Calculated properties

MS-PBEl gives Pb substituting for In (site 2 of 5) in In5GaP4Sb2 (space group Cm) (1 in 15) (remark: doubtful: it includes the strain energy of another functional's geometry) a substitution energy of 1.27 eV.
PET-OMat-S (machine-learned potential) predicts that a Pt-on-Pd substitution (site 2 of 3) in La2Pd4Al3Si (space group P-4m2) (1/16 substitution) has a substitution energy of -0.55 eV.
r2SCAN meta-GGA predicts that a Zn-on-Co substitution (site 1 of 2) in FeCo2NiSe6 (space group R3) (1/6 substitution) (remark: doubtful: it includes the strain energy of another functional's geometry) has a substitution energy of -0.37 eV.
DFT (PBEsol) predicts that a B-on-N substitution in Hf4CN (space group I4_1md) (1/6 substitution) has a substitution energy of 3.23 eV.
PET-OMat-S+D3(BJ) (machine-learned potential) gives a Te-on-P substitution (site 2 of 5) in SbP5 (space group Cm) (1/30 substitution) a substitution energy of 0.62 eV.
AM05 predicts that a Co-on-Li substitution in LiCa2NTe (space group P4/mmm) (1/6 substitution) (remark: doubtful: it includes the strain energy of another functional's geometry) has a substitution energy of 1.88 eV.
r2SCAN meta-GGA predicts that Hg substituting for Ga (site 1 of 3) in Ca4MgGa3 (space group P4/mmm) (1 in 12) has a substitution energy of -0.22 eV.
HSE06 hybrid DFT predicts that Au substituting for Rh in Mg2NbRh4In (space group P4/mmm) (1 in 16) (remark: doubtful: it includes the strain energy of another functional's geometry) has a substitution energy of 1.71 eV.
DFT (PBEsol) gives an In-on-vanadium substitution in NbVO5 (space group Pnma) (1/4 substitution) a substitution energy of 8.20 eV.
N12 gives an Al-on-Si substitution (site 2 of 2) in Ti5Si4 (space group P4_12_12) (1/16 substitution) (remark: doubtful: it includes the strain energy of another functional's geometry) a substitution energy of 1.73 eV.
r²SCAN+SOC gives a Li-on-Mg substitution in Sr2MgIr4Ge3 (space group P-4m2) (1/4 substitution) (remark: doubtful: it includes the strain energy of another functional's geometry) a substitution energy of 0.30 eV.
optB88-vdW gives a Ru-on-Ti substitution in Ti2C (space group I4_1/amd) (1/16 substitution) (remark: doubtful: it includes the strain energy of another functional's geometry) a substitution energy of 1.35 eV.
r2SCAN meta-GGA gives Cd substituting for Al (site 2 of 3) in ScGa3Al3N7 (space group Cm) (1 in 9) a substitution energy of 5.79 eV.
HSE06 hybrid DFT predicts that an Al-on-Sn substitution (site 2 of 2) in SrCa3Sn4O12 (space group Pm) (1/8 substitution) (remark: doubtful: it includes the strain energy of another functional's geometry) has a substitution energy of -0.83 eV.
DFT (PBEsol) gives a Ga-on-Cd substitution (site 1 of 2) in ordered Mg0.5Cd0.5Te (space group P1) (1/8 substitution) a substitution energy of 1.03 eV.
r2SCAN meta-GGA predicts that an Ag-on-Pd substitution in Sc4Ru3Pd (space group P4/mmm) (1/4 substitution) has a substitution energy of 1.25 eV.
r2SCAN meta-GGA gives a Si-on-B substitution in Ga2AlBN4 (space group P-42m) (1/4 substitution) a substitution energy of 0.68 eV.
vdW-DF-C09 predicts that Cd substituting for In in InAu2Bi (space group Pmmn) (1 in 8) (remark: doubtful: it includes the strain energy of another functional's geometry) has a substitution energy of 0.33 eV.
DFT (PBEsol) predicts that Sc substituting for Nb in Nb3Rh (space group Pm-3n) (1 in 24) has a substitution energy of 0.03 eV.
DFT (PBEsol) predicts that an Ir-on-Ag substitution in Ag2O3 (space group Fdd2) (1/12 substitution) has a substitution energy of -1.53 eV.
DFT (PBEsol) predicts that a S-on-O substitution (next to 2 Al and 1 Ru) in RuAlO4 (space group P2_1/c) (1/24 substitution) (remark: doubtful) has a substitution energy of 3.62 eV.
N12 predicts that a Bi-on-W substitution in WPt2 (space group Immm) (1/9 substitution) has a substitution energy of 1.95 eV.
rVV10 predicts that Br substituting for Se (next to 3 Hf) in Hf2ZrS4Se2 (space group P3m1) (1 in 8) has a substitution energy of -0.29 eV.
HSE06 hybrid DFT predicts that In substituting for V (site 3 of 3) in V5S8 (space group C2/m) (1 in 10) (remark: doubtful: it includes the strain energy of another functional's geometry) has a substitution energy of 0.49 eV.
PET-OMat-S (machine-learned potential) predicts that W substituting for Pd in PdTe2 (space group P-3m1) (1 in 9) has a substitution energy of 2.19 eV.
HSE06 hybrid DFT gives an O-on-N substitution in YZr4N4 (space group I4/m) (1/16 substitution) a substitution energy of -1.38 eV.
optB88-vdW gives a K-on-Ce substitution in CeNi2Al3 (space group P6/mmm) (1/6 substitution) (remark: doubtful: it includes the strain energy of another functional's geometry) a substitution energy of 3.16 eV.
MS1 gives Ag substituting for Cu (site 2 of 2) in Cu3SbTe4 (space group I-42m) (1 in 12) (remark: doubtful: it includes the strain energy of another functional's geometry) a substitution energy of 0.09 eV.
PET-OMAD-S (machine-learned potential) gives a Ba-on-La substitution in La3Pd4 (space group R-3) (1/12 substitution) a substitution energy of 1.18 eV.
DFT (PBEsol) predicts that a Br-on-Se substitution in chalcopyrite CuInSe2 (1/16 substitution) has a substitution energy of 0.72 eV.
HSE06 hybrid DFT predicts that an As-on-Ir substitution in B2 IrAl (1/16 substitution) has a substitution energy of 4.26 eV.
DFT (PBEsol) gives Cd substituting for Al (next to 6 Al, 3 Co, 4 Rh and 1 Ru) in RuRh2Co2Al5 (space group Cm) (1 in 15) (remark: doubtful: it relaxed to a cell whose proportions differ from the given one's by over 8%) a substitution energy of 2.51 eV.